Computed values

| Crystal | Symmetry | Case | Functional | Remark | Result | experimental value |
|---|---|---|---|---|---|---|
| GaCoO₃ | #194 | - | PBEsol | - | median photon energy of the optical transitions 3.310 eV | - |
| AlHg₂CuTe₄ | #31 | - | r2SCAN | - | average volume per atom 31.2 Å3/atom | - |
| CoPdNi₆ | #123 | - | PBEsol+DMFT | - | calculated band gap 0.00 eV | - |
| AlZr₃C | #221 | -1% biaxial strain in the (001) plane | N12 | - | average volume per atom 17.6 Å3/atom | - |
| IF₅ | #36 | at 1 GPa | HSE06+D3 | - | calculated band gap 6.39 eV | - |
| CuNi₃ | #139 | - | HSE06 | - | calculated band gap 0.00 eV | - |
| Zr₂I₄BrCl | #6 | - | LDA | - | density of states N(E) averaged over approximately EF ± 0.2 eV 0.415 states/eV per atom | - |
| Pt₄Pd | #12 | at 8 GPa | PBEsol | - | average volume per atom 14.5 Å3/atom | - |
| C₄Br₄S₃ | #2 | - | rVV10 | - | average volume per atom 22.4 Å3/atom | - |
| LuSF | R-3m | +2.25% shear strain between [0001] and [11-20] | PET-OMat-S (machine-learned potential) | - | E_strained − E_unstrained 0.792 meV/atom; shear stress σs 0.620 GPa | - |
| Cd₃MgSTe₃ | #160 | - | LDA | - | hole eff. mass (directional harmonic avg.) 0.189 m₀ | - |
| Sn3SSe3Te2 | P3m1 | P3m1 order with 0% unlike pairs | r²SCAN+D3(BJ) | - | average volume per atom 27.7 Å3/atom | - |
| Pb₃Au₂ | #194 | -0.5% biaxial strain in the (0001) plane | r2SCAN | - | density of states N(E) averaged over approximately EF ± 0.2 eV 0.469 states/eV per atom; E_strained − E_unstrained 0.112 meV/atom; half-trace of the in-plane stress tensor (compression negative) -0.224 GPa | - |
| Co₈Ru₄W₂NbTa | #107 | - | SevenNet-l3i5 (machine-learned potential) | - | formation energy -0.09 eV per atom | - |
| CuGaOS | P21/c | - | PBEsol | - | average volume per atom 16.6 Å3/atom | - |
| SiSn | #156 | - | HSE06 | - | c33 139.2 GPa; c44 36.21 GPa; ν_VRH 0.228; HV (empirical estimate) 6.463 GPa; longitudinal sound speed in the polycrystalline material 5.194 km/s; isotropic aggregate VS 3.082 km/s | - |
| MoSrTeO₆ | #149 | - | r2SCAN | - | hole eff. mass (directional harmonic avg.) 1.506 m₀ | - |
| BaSiO3 | P212121 | -2.4% biaxial strain in the (001) plane | HSE06 | - | strong-absorption onset (α = 10 μm⁻¹) 7.614 eV; optical reflectance for 589 nm light 6.393 %; n(589 nm) 1.677; Im(ñ) at 589 nm 0.000; n(193 nm) 1.885; Im(ñ) at 193 nm 0.000 | unstrained BaSiO3 (P212121): refractive index 1.67 |
| SrHfPb2O6 | P4mm | - | HSE06 | - | calculated Eg^dir 2.945 eV | - |
| Al₄PtNiCo₁₀ | #44 | -4.5% uniaxial strain along [100], other dimensions held | SOGGA | - | density of states N(E) averaged over approximately EF ± 0.4 eV 1.175 states/eV per atom; spin polarisation of the electronic states near the Fermi level -57.44 %; maximum local spin moment 1.339 Bohr magnetons | - |
| WMg₆O₈ | #225 | - | MACE-MPA-0 (machine-learned potential) | - | longitudinal sound speed in the polycrystalline material 6.950 km/s; isotropic aggregate VS 3.977 km/s; θD from the mean sound velocity 597.0 K | - |
| PbRb₂Cl₄ | #12 | - | PET-OMat-S (machine-learned potential) | doubtful: it relaxed to a cell whose proportions differ from the given one's by over 8% | average volume per atom 35.3 Å3/atom | - |
| CoRuV₆ | #200 | -1% uniaxial strain along [001] | PBEsol | - | average volume per atom 12.6 Å3/atom | - |
| CeNi2P2 | I4/mmm | +1.6% biaxial strain in the (100) plane | r2SCAN | - | average volume per atom 14.7 Å3/atom | - |